{"compound": "La2 Se3", "space_group": "P21/m", "method": "r2SCAN+rVV10", "formation energy from the elements [eV per atom]": -2.3, "lab value": "La2 Se3 (I-43d): formation enthalpy = -933.5 kJ/mol"}
{"compound": "K3 Se4 V1", "space_group": "I-43m", "method": "DFT-r2SCAN", "formation energy from the elements [eV per atom]": -1.2}
{"compound": "Ag1 Bi1 I6 In2", "space_group": "R3", "method": "PET-MAD-S 1.6 (machine-learned potential)", "formation energy from the elements [eV per atom]": -0.6}
{"compound": "Hf1 K2 Li2 Se4", "space_group": "C2/m", "method": "r2SCAN+D3(BJ)-ATM", "formation energy from the elements [eV per atom]": -1.5}
{"compound": "HfCuGa5", "space_group": "P4/mmm", "method": "DFT-HSE06", "formation energy from the elements [eV per atom]": -0.2}
{"compound": "TaNb2RuN4", "space_group": "P3m1", "method": "PET-MAD-S 1.6 (machine-learned potential)", "formation energy from the elements [eV per atom]": -0.8}
{"compound": "As2 Ga2 In1 N1", "space_group": "Imm2", "method": "DFT-r2SCAN", "formation energy from the elements [eV per atom]": -0.2}
{"compound": "Ir2CuAl6", "space_group": "P-3m1", "method": "rVV10", "formation energy from the elements [eV per atom]": -0.5}
{"compound": "ordered BaCaSi0.5Ge0.5S4", "space_group": "Pm", "method": "AM05", "remark": "doubtful: it includes the strain energy of another functional's geometry", "formation energy from the elements [eV per atom]": -1.5}
{"compound": "ordered MgTe0.5Se0.5", "space_group": "P4/mmm", "system": "superlattice with a 3 + 3 repeat", "method": "MS-PBEl", "formation energy from the elements [eV per atom]": -1.0}
{"compound": "LuAlO3", "space_group": "R-3c", "method": "DFT-r2SCAN", "formation energy from the elements [eV per atom]": -3.6}
{"compound": "C1 Mo1 W1", "space_group": "P-3m1", "method": "PET-MAD-S 1.6 (machine-learned potential)", "formation energy from the elements [eV per atom]": 0.0}
{"compound": "Y2Pt3PdAl2", "space_group": "P3m1", "method": "DFT-HSE06", "remark": "doubtful: it includes the strain energy of another functional's geometry", "formation energy from the elements [eV per atom]": -1.3}
{"compound": "Hf2 Ru1", "space_group": "P-3m1", "method": "r2SCAN-L", "formation energy from the elements [eV per atom]": -0.3}
{"compound": "D1a Ni4W", "method": "r2SCAN+rVV10", "formation energy from the elements [eV per atom]": -0.1}
{"compound": "Pd3 Si1", "space_group": "C2/m", "method": "PET-MAD-S 1.6 (machine-learned potential)", "formation energy from the elements [eV per atom]": -0.5, "lab value": "Pd3 Si1 (Pnma): formation enthalpy = -252.3 kJ/mol"}